We ran r²SCAN on a thallium-on-barium substitution in perovskite barium metastannate (1 in 8) (remark: doubtful: it includes the strain energy of another functional's geometry) and found that its ΔE_sub is 6.62 eV.

We ran PBEsol on a neutral missing gallium atom (site 2 of 3) in InGa3O6 (space group R3) (40-atom cell) and found that its mean outward displacement of first-shell atoms from the defect site is 0.168 angstrom and its maximum host-atom displacement is 0.204 angstrom.